| compound | symmetry | functional | result |
|---|---|---|---|
| trigonal LaCa₂Sb₂ | P3̄m1 | r²SCAN+rVV10 | size of the Ca NMR quadrupolar coupling CQ 0.281 MHz; highest-frequency Ca NQR line 0.060 MHz; EFG tensor eigenvalue Vzz for Sb 2.89 ×10²¹ V/m²; EFG asymmetry (Sb) 0.00; size of the Sb NMR quadrupolar coupling CQ 38.0 MHz; highest-frequency Sb NQR line 11.4 MHz |
| tetragonal IrLaSbO | P4/nmm | r2SCAN | density of states at the Fermi level 0.31 per eV per atom |